DFT results

With r2SCAN, we obtain for the MgZrGa$_2$(100) surface (No. 123) a surface energy of 1.23 J m-2.
With r2SCAN, we obtain for the Ta$_2$Se$_2$S(10-1) surface (No. 11) a surface energy of 0.18 J m-2.
With r2SCAN, we obtain for the (111) surface of Ca8Zn7BeO16 (Cm) a surface energy of 1.13 J m-2.
With r2SCAN, we obtain for the (101) surface of Ag2O3 (Fdd2) (remark: may be polar) a surface energy of 0.87 J m-2.
With r2SCAN, we obtain for the Cd$_2$Ti$_3$O$_8$(10-10) surface (No. 186) a surface energy of 0.96 J m-2.
Calculations on the Pr$_2$Rh$_3$Ge(20-25) surface (No. 166) with r2SCAN yield a surface energy of 1.31 J m-2.
Calculations on the beta-Mn-type Mo$_3$Al$_2$C(210) surface with LDA yield a surface energy of 2.65 J m-2.
With r2SCAN, we obtain for the (001) surface of Ru2VIn (P4/mmm) a surface energy of 1.92 J m-2.
With r2SCAN, we obtain for the (10-1) surface of Ba8Pt8Te8SO47 (P1) (remark: may be polar) a surface energy of 0.94 J m-2.
Calculations on the Fe$_2$IrB$_2$(201) surface (No. 127) with r2SCAN yield a surface energy of 2.16 J m-2.
Calculations on the Ba$_2$BiNbO$_6$(0001) surface (No. 148) with r2SCAN yield a surface energy of 0.64 J m-2.
Calculations on the MgZn$_2$S$_3$(310) surface (No. 36) with r2SCAN+rVV10 yield a surface energy of 0.66 J m-2.
Calculations on the (010) surface of Ba6Pd (Pnma) with r2SCAN yield a surface energy of 0.29 J m-2.
Calculations on the AgHg$_2$BS$_4$(100) surface (No. 31) with r2SCAN yield a surface energy of 0.21 J m-2.
With r2SCAN, we obtain for the Nb$_2$IrB$_2$(110) surface (No. 58) a surface energy of 3.03 J m-2.
With r2SCAN, we obtain for the (110) surface of Ca2SnO4 (Pbca) a surface energy of 1.24 J m-2.